{"formula": "Co(iPr-amd)2 adsorbed on Co/Si-terminated CoSi(100) precovered with 14.1 Si per nm²", "case": "1.56 nm² cell, iPr-amd: N,N'-diisopropylacetamidinate", "xc": "r2SCAN+rVV10//rev-vdW-DF2", "remark": "the same calculation in rev-vdW-DF2 missed its lab check on clean surfaces; the slab's lower magnetic state isn't used; may be bound too weakly, as this method favours another spin", "ΔE_ads (negative for stable adsorption) [eV]": -1.68}
{"formula": "bare Si(001) slab with the (2×1) reconstruction", "case": "band of the skeletal bend at C bonded to four Si (mixed with the motion of the slab's own bonds; symmetric Si-C stretch of C bonded to four Si; one mode per cell) at the reacting site after the step Si2H6(g) → Si2H5* + H* (at the two atoms of one dimer (bare Si and bare C)), 2.4 nm² cell", "xc": "r2SCAN+rVV10", "remark": "the product may have lower forms", "proportion of the band due to the named motion [%]": 38}
{"formula": "one C guest atom on free-standing monolayer h-BN containing a four-atom pore (one N site and its three neighbours) whose 6 rim atoms each bear one H", "xc": "rev-vdW-DF2 on r2SCAN+rVV10 geometries", "remark": "barely checked against measurements; a lower state that displaces an atom of the sheet isn't counted", "energy released on binding the free atom at its most stable site [eV]": 3.34, "lowest-energy-site energy relative to adsorption on the pristine layer [eV]": -2.19}
{"formula": "V_C near the interface of SiO2 on the polar faces of 4H-SiC, model 3", "case": "1.2 Å into the 4H-SiC from interface 1, the Si face, (0001), of 4H-SiC against SiO2, at a site bonded to 4 Si", "xc": "HSE06", "remark": "one site in one model", "net spin moment of the cell at charge -1 [Bohr magnetons]": 1, "shortest Si···Si separation across the vacancy, charge state -1 [Å]": 2.55, "highest Hirshfeld atomic spin density, on Si, q = -1 [Bohr magnetons]": 0.27}
{"formula": "HCOOH/TiN(111) (Ti-terminated, clean)", "case": "coverage 1.08 per nm², intact", "xc": "vdW-DF2", "remark": "the program warned about an electronic state; may include a change of the slab's magnetic state; at best metastable, as a reacted form is lower in r2SCAN+rVV10", "shortest C-Ti bond length between adsorbate and surface [Å]": 2.17}
{"formula": "a single Ag adatom on Au(111) under 1.5% of biaxial tension", "xc": "transition-state theory on PBEsol with r2SCAN+rVV10's prefactor", "remark": "not checked against measurements; only a scale, as the barrier is under 3 kT", "single-path hopping rate in the most favourable direction at 250 °C [s⁻¹]": 1.7e+11, "single-path hopping rate in the most favourable direction at 400 °C [s⁻¹]": 2.8e+11}
{"formula": "Zn-substituted rocksalt CaO (4 Zn_Ca per 16-f.u. cell)", "case": "one quasi-random cell, stress-free, space group P1, pseudocubic axes a ≤ b ≤ c", "xc": "PBEsol on r2SCAN+rVV10 geometries", "remark": "this method missed its lab check; functionals give different space groups", "optical relative permittivity parallel to a": 4.23, "b-axis optical permittivity": 4.23, "optical dielectric constant along the c axis": 4.21}
{"formula": "amorphous In-Ga-Zn oxide (In:Ga:Zn = 2:2:1)", "case": "O atom (of a hydroxyl; neighbours In at 2.32 Å (which has 6 O), In at 2.34 Å (5 O), In at 2.35 Å (6 O); H at 0.989 Å; 0.99 Å from the defect) at interstitial H (charge +1; as a hydroxyl; nearest metals In at 2.7 Å, Zn at 2.9 Å, In at 3.0 Å, Zn at 3.0 Å and In at 3.0 Å)", "xc": "r²SCAN", "remark": "not checked against measurements; a learned potential made the glass; includes a lasting rearrangement of the glass; without the cell's charged background, about 0.2 eV higher per unit of positive charge; with the core hole its sign may differ", "initial-state O 1s core-level shift (CLS) from the mean O binding energy in the defect-free film [eV]": -0.07, "initial-state O 1s core-level shift (CLS) from the same atom's binding energy in the pristine structure [eV]": 0.40}